Simulation summary

- CsRbLi4Cl6 [C2/m], -0.5% biaxial strain in the (001) plane: DFT (PBE) electron effective mass m* 0.44 m_0
- zinc-blende GaAs: mBJ electron effective mass m* 0.07 m_0 [measured: electron mass = 0.07 m_e (zincblende)]
- GeTi3O8 [Pmmm], cell parameters taken from GeSn3O8: DFT (PBE) electron effective mass m* 0.37 m_0
- Sb2Se2Te, sheet, +1.5% biaxial strain in its plane: r2SCAN meta-GGA electron effective mass m* 0.13 m_0
- YAl3N4 [Pm-3m], cell parameters taken from ScAl3N4: r2SCAN meta-GGA electron effective mass m* 0.33 m_0
- HfSiC2 [R3m]: DFT-LDA (remark: doubtful) electron effective mass m* 0.45 m_0
- α-quartz SiO2, biaxial ε∥ = -1.5%, (0001) plane: r2SCAN+rVV10 electron effective mass m* 0.48 m_0 [measured: SiO2 (amorphous): electron mass = 0.5 m_e (film, tunnelling effective mass, thermally grown thin oxide, Fowler-Nordheim tunnelling)]
- Ba3Ti2SnO9 [Cmmm]: DFT (PBE) (remark: doubtful) electron effective mass m* 1.55 m_0
- W2Mo2Se5Te3 [P3m1]: DFT-LDA (remark: doubtful: the gap is so narrow that the bands may be inverted) electron effective mass m* 0.68 m_0
- tetragonal BiOBr [P4/nmm], +1.5% uniaxial strain along [100]: r2SCAN+D3(BJ) electron effective mass m* 0.37 m_0
- HfZr2TiO8 [Pm]: GLLB-SC (remark: doubtful) electron effective mass m* 4.62 m_0
- SrCaSn2O6 [Fm-3m], at 2.5 GPa: r2SCAN meta-GGA electron effective mass m* 0.24 m_0
- TiSn2S3Se3 [P3m1], +2.4% biaxial strain in the (0001) plane: PBE+D3(BJ) (remark: doubtful: the gap is so narrow that the bands may be inverted) electron effective mass m* 0.84 m_0
- ZrPtS4 [P2/m], [010] axis strained uniaxially by +1.5%: PBE+D3(BJ) electron effective mass m* 0.45 m_0
- InB3Al2N6 [P3m1]: SCAN electron effective mass m* 0.92 m_0
- Se5S [C2]: PBE+rVV10L electron effective mass m* 0.14 m_0
- ordered Hf0.25Zr0.75O2 [I-42m]: DFT (PBEsol) electron effective mass m* 0.78 m_0
- InSc2AlN4 [P-4m2], -0.75% biaxial strain in the (001) plane: DFT-LDA electron effective mass m* 0.35 m_0
- Cu3In2AlO6 [C2/m], at 12 GPa: TPSS electron effective mass m* 0.52 m_0
- Ruddlesden–Popper Li2SrNb2O7 [I4/mmm], +2% biaxial strain parallel to (001), zero out-of-plane strain: DFT (PBE) electron effective mass m* 0.44 m_0
- ScLa2InO6 [R3]: DFT (PBEsol) electron effective mass m* 0.67 m_0
- WCrO6 [Pm]: DFT (PBE) electron effective mass m* 1.78 m_0
- Cs2TlBiCl6 [Fm-3m]: DFT (PBEsol) electron effective mass m* 0.27 m_0
- Ba2CaTeO6 [Fm-3m]: DFT (PBE) electron effective mass m* 0.47 m_0